tetragonal MgCu2SnSe4 [P-42m]
functional: r2SCAN+SOC
remark: doubtful: the average over energy may be far from the value at the Fermi level itself, and can even change the other way
density of states within about 0.4 eV of the Fermi level: 0.217 states/eV per atom